DFT results

Task: estimate the PET-MAD-S 1.6+D3(BJ) (machine-learned potential) result for LiH4WNS4 [I-4, tetragonal] (remark: without LO-TO splitting).
Answer: highest optical phonon frequency at Γ 3322 cm-1

Q: What does LDA give for LiAgGa2S4 [I-42m, tetragonal] ((001) biaxial strain, ε = +2.4%) (remark: without LO-TO splitting)?
A: The highest optical phonon frequency at Γ is 445 cm-1.